Within r2SCAN+rVV10, silver gallium sulfide [R-3m] (+1.5% shear strain between [11-20] and [1-100]) (remark: doubtful) is found to have a harmonic mean of the directional hole effective masses of 0.565 m_0. Within DFT (r2SCAN), Cs2CeBr6 [P-3m1] (remark: doubtful) is found to have a harmonic mean of the directional hole effective masses of 1.528 m_0. Within DFT (PBEsol), Ga5AlP2As4 [Pmm2] is found to have a harmonic mean of the directional hole effective masses of 0.147 m_0, a VRH shear modulus G of 45.58 GPa, an E_VRH of 113.7 GPa, a Poisson's ratio (Hill) of 0.247 and a HV (empirical estimate) of 6.882 GPa. Within DFT (PBEsol), Sr2SnGeP4 [I-4] is found to have a harmonic mean of the directional hole effective masses of 0.296 m_0. Within vdW-DF3-opt1, Li3PSe4 [I-42m] is found to have a harmonic mean of the directional hole effective masses of 0.937 m_0, a VRH shear modulus G of 9.24 GPa, an E_VRH of 25.14 GPa, an elastic stiffness coefficient c11 of 41.70 GPa and an elastic stiffness coefficient c12 of 23.48 GPa. Within DFT (LDA), CsZnP [P-6m2] is found to have a harmonic mean of the directional hole effective masses of 0.244 m_0, a VRH shear modulus G of 27.22 GPa, an E_VRH of 67.59 GPa, an elastic stiffness coefficient c11 of 108.6 GPa and an elastic stiffness coefficient c12 of 35.11 GPa. C2H8ClN5O [P-1] (-3% uniaxial strain along [001]) was studied in r2SCAN+D3(BJ) (remark: doubtful), where its harmonic mean of the directional hole effective masses equals 4.095 m_0. C6H4BrNO3 [P2_1/c] was studied in r2SCAN+rVV10, where its harmonic mean of the directional hole effective masses equals 1.331 m_0. Within DFT (r2SCAN), NaAu3ZrTe4 [P-42m] is found to have a harmonic mean of the directional hole effective masses of 0.555 m_0. Within rVV10, C4H4O2 [P2_1] (remark: doubtful) is found to have a harmonic mean of the directional hole effective masses of 3.206 m_0. Na3GaI4 [I4/mmm] was studied in DFT (r2SCAN), where its harmonic mean of the directional hole effective masses equals 0.337 m_0. Within rev-vdW-DF2, FeC4O4 [Ibam] is found to have a harmonic mean of the directional hole effective masses of 2.425 m_0. Within DFT (LDA), Ce2HfO6 [P-3m1] (-1% uniaxial strain along [0001]) is found to have a harmonic mean of the directional hole effective masses of 1.684 m_0, a strain energy per atom of 0.817 meV per atom and a uniaxial stress σ (positive in tension) of -2.020 GPa. wurtzite cadmium sulfide was studied in rSCAN, where its harmonic mean of the directional hole effective masses equals 0.389 m_0. As measured, CdS (P63mc) has a hole mass of 0.8 m_e (wurtzite). CuPS3 [P4_2/mnm] was studied in DFT (PBEsol), where its harmonic mean of the directional hole effective masses equals 1.198 m_0. MgZnMo2O8 [P2] (+1.5% shear strain between [010] and [001]) was studied in mBJ (remark: doubtful: the differences between the cells may be largely numerical noise or rounding), where its harmonic mean of the directional hole effective masses equals 2.901 m_0. BaCaBiBr [R-3m] (-3% uniaxial strain along [1-100]) was studied in DFT (PBEsol), where its harmonic mean of the directional hole effective masses equals 1.152 m_0, its strain energy per atom equals 3.115 meV per atom and its uniaxial stress σ (positive in tension) equals -0.828 GPa. AgAlGeO4 [I-4] (-2.4% biaxial strain in the (001) plane) was studied in DFT (r2SCAN), where its harmonic mean of the directional hole effective masses equals 3.295 m_0, its strain energy per atom equals 4.886 meV per atom and its average of the two in-plane principal stresses (tension taken as positive) equals -2.106 GPa. SrAg2GeS3Se [P21] was studied in PBEsol+D3, where its harmonic mean of the directional hole effective masses equals 0.451 m_0. Ga2STe2 [C2/m] (+2.4% shear strain between [001] and [010]) was studied in r2SCAN+D3(BJ), where its harmonic mean of the directional hole effective masses equals 0.406 m_0, its strain energy per atom equals 0.479 meV per atom and its shear stress equals 0.212 GPa. SrSbS4 [P-1] (+3% biaxial strain in the (001) plane, other dimensions held) was studied in DFT (PBEsol) (remark: doubtful), where its harmonic mean of the directional hole effective masses equals 1.208 m_0. Within GLLB-SC, RbLiCuAs [P21/m] (+3% biaxial strain in the (001) plane) is found to have a harmonic mean of the directional hole effective masses of 1.191 m_0. Within MGGAC, AlB5N5P [P-6m2] is found to have a harmonic mean of the directional hole effective masses of 0.581 m_0. Within DFT (r2SCAN), BaSbO3 [C2/m] (+2.25% uniaxial strain along [001]) (remark: doubtful) is found to have a harmonic mean of the directional hole effective masses of 0.631 m_0.